Calculated properties

DFT-PBEsol gives Sc3InN4 (space group P21/m) a calculated energy band gap of 0.8 eV.

DFT-PBE predicts that Se3 Sn2 Zn1 (space group I4/mmm, tetragonal) has a calculated energy band gap of 0.0 eV.

DFT-PBEsol gives TlAuP2 (space group R3m) a calculated energy band gap of 0.0 eV.

rev-vdW-DF2 predicts that Al3B3N5As (space group Amm2) has a calculated energy band gap of 0.8 eV.

HSE06@PBE gives Ge1 O8 Sn1 Zr2 (space group Pmm2, orthorhombic) a calculated energy band gap of 2.3 eV.

DFT-r2SCAN gives MnSnNBi (space group P3m1) (remark: not the ground state) a calculated energy band gap of 0.0 eV.

DFT-r2SCAN predicts that fluorite-type SiO<sub>2</sub> has a calculated energy band gap of 2.7 eV. When SiO2 (phase not stated) is measured, the band gap is 9.0 eV (300 K).

DFT-PBEsol gives a sheet of Br1 Fe1 Ni1 P1 (uniaxial strain of -0.8% in the sheet plane, transverse to the shortest primitive vector) a calculated energy band gap of 0.0 eV.